Crystal & System & Theory & Hf(central)–N(leaving) Wiberg index & Intrinsic atomic orbital (IAO) charge on the Hf center [e] & IAO-derived partial atomic charge on the N being displaced [e] & Wiberg index of the Hf–O bond just formed \\
\hline
first intermediate in the aqueous cleavage of the Hf-N bond of HfF3-NHHf(OH)3 (a cluster model of the oxidised surface of a nitride of Hf) by HF2⁻ & 3 further explicit waters, etchant at 1 mol/L, a path on which the metal first binds the new group; at this point: with the bond whole and a new group other than water on the metal & ωB97M-V/SMD//B3LYP-D4 & 0.41 & 1.83 & -0.98 & 0.61 \\